[RPBE on rescaled rev-vdW-DF2 geometries] single Ga-for-Si substitution 2.6 Å under the mixed Si–Ti termination of Ti₅Si₃(0001) (remark: the same calculation in rev-vdW-DF2 missed its lab check on pure metals): Ga-on-Si defect formation energy E_f (chemical potentials: gas-phase GaH₃ − 3/2 H₂ for Ga, elemental solid for Si) = -0.31 eV, segregation energy E_seg with respect to the same type of site at a depth of 5.1 Å (negative if this site is favoured) = -0.03 eV
[RPBE on rescaled rev-vdW-DF2 geometries] one Mg solute atom at a substitutional site 3.4 Å under the FM Ni(100) surface (remark: the same calculation in rev-vdW-DF2 missed its lab check on pure metals): formation energy of substitutional Mg on the Ni site, referenced to solid Mg and ferromagnetic solid Ni = -0.12 eV, segregation energy E_seg with respect to the same type of site at a depth of 5.2 Å (negative if this site is favoured) = 0.02 eV
[BEEF-vdW on rescaled rev-vdW-DF2 geometries] Pd_Si in NiSi(010) (Ni/Si-terminated, site depth 5.0 Å), axes b < a < c (remark: the same calculation in rev-vdW-DF2 missed its lab check on pure metals): Pd-for-Si substitution energy vs. solid palladium and silicon = 1.38 eV
[RPBE on rescaled rev-vdW-DF2 geometries] single Zn-for-Al substitution 4.2 Å under the mixed Al–Ru termination of RuAl(110) (remark: the same calculation in rev-vdW-DF2 missed its lab check on pure metals): Zn-for-Al substitution energy vs. solid zinc and aluminum = 1.65 eV
[rev-vdW-DF2] substitutional Ir atom in the top layer of Rh(110) (remark: this method missed its lab check on pure metals): Ir-for-Rh substitution energy vs. solid iridium and rhodium = 0.27 eV, segregation energy E_seg with respect to the same type of site at a depth of 5.2 Å (negative if this site is favoured) = 0.33 eV
[RPBE on rescaled rev-vdW-DF2 geometries] Ni in place of one Mo atom 2.5 Å below the Mo(111) surface (remark: the same calculation in rev-vdW-DF2 missed its lab check on pure metals): substitution energy relative to bulk Mo and ferromagnetic bulk Ni = 0.92 eV, segregation energy E_seg with respect to the same type of site at a depth of 5.2 Å (negative if this site is favoured) = -0.07 eV
[RPBE on rescaled rev-vdW-DF2 geometries] Sc_Si in ZrSi₂(021) (Si termination, depth 5.3 Å), axes c < a < b (remark: the same calculation in rev-vdW-DF2 missed its lab check on pure metals): Sc-for-Si substitution energy vs. solid scandium and silicon = 1.52 eV
[r²SCAN] Nb at an Ta site in a-Ta₄N, mean over sites (remark: not checked against measurements; a learned potential made the glass): E_sub (vs. bulk Nb and bulk Ta) = -0.01 eV
[BEEF-vdW on rescaled rev-vdW-DF2 geometries] Ir in place of one Ti atom 0.2 Å below the TiN(100) surface (remark: the same calculation in rev-vdW-DF2 missed its lab check on pure metals): Ir-for-Ti substitution energy vs. solid iridium and titanium = 5.25 eV, segregation energy E_seg with respect to the same type of site at a depth of 4.2 Å (negative if this site is favoured) = -1.44 eV
[rev-vdW-DF2] H in place of one Pd atom 3.9 Å below the Pd(100) surface, H sits at the side of the vacancy, whose formation is included (remark: this method missed its lab check on pure metals): substitutional energy of H in place of Pd (H from ½ H₂ gas, Pd to bulk Pd) = 0.98 eV
[rev-vdW-DF2] Cu_Ti in TiSi(210) (Si/Ti-terminated, site depth 0.8 Å), axes b < c < a (remark: this method missed its lab check on pure metals): Cu-for-Ti substitution energy vs. solid copper and titanium = 2.01 eV, segregation energy E_seg with respect to the same type of site at a depth of 5.1 Å (negative if this site is favoured) = -0.85 eV
[RPBE on rescaled rev-vdW-DF2 geometries] single In-for-Si substitution 2.3 Å deep in the Mo/Si-terminated (110) slab of tetragonal MoSi₂ (remark: the same calculation in rev-vdW-DF2 missed its lab check on pure metals): In-on-Si defect formation energy E_f (chemical potentials: gas-phase InH₃ − 3/2 H₂ for In, elemental solid for Si) = 0.89 eV, segregation energy E_seg with respect to the same type of site at a depth of 4.5 Å (negative if this site is favoured) = 0.12 eV
[rev-vdW-DF2] Sb_Si defect 0.4 Å beneath the Sc-terminated (010) surface of ScSi, axes c < a < b, Sb relaxes off the site (remark: this method missed its lab check on pure metals; run without spin, though it may be magnetic): Sb-on-Si defect formation energy E_f (chemical potentials: gas-phase SbH₃ − 3/2 H₂ for Sb, elemental solid for Si) = -1.50 eV
[rev-vdW-DF2] single Pd-for-Ti substitution in the top atomic plane of the Si/Ti-terminated C54-TiSi₂(131) slab, axes a < b < c (remark: this method missed its lab check on pure metals): Pd-for-Ti substitution energy vs. solid palladium and titanium = -0.48 eV, segregation energy E_seg with respect to the same type of site at a depth of 4.6 Å (negative if this site is favoured) = -1.69 eV
[r²SCAN] V at an Cu site in a-Cu₅₀Zr₅₀, mean over sites (remark: not checked against measurements; a learned potential made the glass): E_sub (vs. bulk V and bulk Cu) = 0.83 eV
[PBEsol on r2SCAN geometries] Bi at an Zr site in a-Zr₄₁Si₁₁N₄₈, mean over sites (remark: not checked against measurements; a learned potential made the glass): E_sub (vs. bulk Bi and bulk Zr) = 4.72 eV
[BEEF-vdW on rescaled rev-vdW-DF2 geometries] Br_Si in CoSi₂(110) (Co/Si-terminated, site depth 3.8 Å) (remark: the same calculation in rev-vdW-DF2 missed its lab check on pure metals): E_f(Br_Si) vs. HBr(g) − 0.5 H₂(g) and solid Si = 3.46 eV
[r²SCAN] Pt at an Ta site in a-Ru₅₀Ta₅₀, mean over sites (remark: not checked against measurements; a learned potential made the glass; only 2 sites gave a value): E_sub (vs. bulk Pt and bulk Ta) = -0.38 eV
[RPBE on r2SCAN geometries] Ge at an Ru site in a-Ru₅₀Zr₅₀, mean over sites (remark: not checked against measurements; a learned potential made the glass): E_sub (vs. bulk Ge and bulk Ru) = -0.69 eV
[RPBE on r2SCAN geometries] Ge at an Zr site in a-Cu₅₀Zr₅₀, mean over sites (remark: not checked against measurements; a learned potential made the glass; only 1 site gave a value): E_sub (vs. bulk Ge and bulk Zr) = -0.20 eV
[BEEF-vdW on rescaled rev-vdW-DF2 geometries] H in place of one W atom 1.2 Å below the Si-terminated tetragonal WSi2(112) surface, H sits at the side of the vacancy, whose formation is included (remark: the same calculation in rev-vdW-DF2 missed its lab check on pure metals; metastable, as the impurity lies lower away from the site): substitutional energy of H in place of W (H from ½ H₂ gas, W to bulk W) = 2.81 eV, segregation energy E_seg with respect to the same type of site at a depth of 5.1 Å (negative if this site is favoured) = -0.82 eV
[r²SCAN] Na at an Ta site in a-Ta₃₉Al₁₄N₄₇, mean over sites (remark: not checked against measurements; a learned potential made the glass): E_sub (vs. bulk Na and bulk Ta) = 1.29 eV
[RPBE on r2SCAN geometries] Ge at an Ta site in a-Ta₄₀W₃₅Si₂₅, mean over sites (remark: not checked against measurements; a learned potential made the glass; only 2 sites gave a value): E_sub (vs. bulk Ge and bulk Ta) = 1.29 eV
[PBEsol on r2SCAN geometries] Na at an Ta site in a-Ni₅₀Ta₅₀, mean over sites (remark: not checked against measurements; a learned potential made the glass; only 2 sites gave a value): E_sub (vs. bulk Na and bulk Ta) = 2.69 eV